{"compound": "4H-carborundum", "space_group": "P6_3mc", "system": "Si antisite on the C site adjacent to O on the C site (Si_C–O_C), 4H polytype, charge +1, spin 1/2, on the hexagonal site of C and the quasi-cubic site of C, about Cs symmetry, nucleus: Si with 4 C at 1.86 to 1.90 Å, 3.1 Å from the atom with the most spin, mean of 2 alike", "method": "r2SCAN on HSE06 geometries", "remark": "this charge is never the stable one; the isotropic part lacks core polarization", "isotropic ²⁹Si hyperfine coupling a [MHz]": -17.2, "axial ²⁹Si hyperfine coupling b (A∥ = a + 2b) [MHz]": -1.00}
{"compound": "diamond cubic elemental silicon", "space_group": "Fd-3m", "system": "interstitial Be (Be_i), charge +1, spin 1/2, about D3d symmetry, nucleus: Si with 4 Si at 2.35 to 2.37 Å, 4.47 Å from the atom with the most spin, mean of 6 alike", "method": "DD-PBE0 on HSE06 geometries", "remark": "the isotropic part lacks core polarization", "isotropic ²⁹Si hyperfine coupling a [MHz]": -20.7, "axial ²⁹Si hyperfine coupling b (A∥ = a + 2b) [MHz]": 0.36}